DFT results

Task: estimate the r2SCAN result for an O atom (bonded to 1 In, 1 Ga and 1 Zn; 3.28 Å from the defect) at an O vacancy holding one H (charge -1; as H on metal; the missing O was bonded to 1 In, 1 Ga and 2 Zn; nearest metals Zn at 1.6 Å, Zn at 1.9 Å, Ga at 2.2 Å, In at 2.6 Å and Ga at 3.0 Å) in amorphous InGaZnO4 (cooled at 3 K/ps) (remark: such values missed their lab check; a learned potential made the glass; metals trap two of the electrons, and in HSE06 such forms are almost never as stable as charge +1).
Answer: C_Q(¹⁷O) 3.50 MHz and ηQ 0.00